Calculated properties

Au5Ni2La5 (space group C2/m); r2SCAN meta-GGA; width of hyperbolic range 0.00 eV; mean interband ε2 from 800 to 2500 nm 39